Within DD-r2SCAN, C on O's site in HfO2 [Pca21] (on the O site with 4 Hf neighbours at a mean 2.18 Å, net spin 0 μB at charge +2 and 1 μB at charge +1, in a metastable form at charge +2) is found to have a mass-weighted displacement ΔQ between the charge states (+2/+1) of 3.47 amu^½ Å and a largest displacement of an atom between the charge states (+2/+1) of 0.28 Å.